trigonal CaSnTeO6 (P312) was studied in HSE06 hybrid DFT, where its calculated E_gap equals 4.55 eV.
Within GW (G0W0@PBEsol), bismite (Bi2O3) (biaxially strained by -0.8% in the (001) plane) is found to have a calculated E_gap of 3.07 eV. When unstrained Bi2O3 (P21/c) is measured, the band gap is 2.8 eV (approximate).
Within HSE06 hybrid DFT, orthorhombic TaW2 (Cmme) is found to have a calculated E_gap of 0.00 eV.
orthorhombic PbHg2ZnTe2S2 (Pmm2) was studied in rVV10, where its calculated E_gap equals 0.00 eV.
YAlO3 (Imma) (-3% uniaxial strain along [100]) was studied in AM05, where its calculated E_gap equals 4.32 eV.
Within SCAN, trigonal MgYAg2Si2 (P-3m1) is found to have a calculated E_gap of 0.00 eV.
Within HSE06 hybrid DFT, Ag2CdI4 (I-42m) (+2.4% biaxial strain in the (100) plane, other dimensions held) is found to have a calculated E_gap of 2.95 eV.
tetragonal TaCoIr2 (I-4m2) was studied in DFT-LDA, where its calculated E_gap equals 0.00 eV.
Within SG4, Ba4AuGa (P4/mmm) is found to have a calculated E_gap of 0.00 eV.
Within r2SCAN meta-GGA, TaZr2TiN4 (Cmmm) is found to have a calculated E_gap of 0.00 eV.
monoclinic Rb6Au2IBr3 (C2) (lattice parameters set to Cs6Au2IBr3 values) was studied in DD-r2SCANH, where its calculated E_gap equals 5.19 eV.
Within M06-SX, rhombohedral ScCa2BiO6 (R3) is found to have a calculated E_gap of 4.43 eV.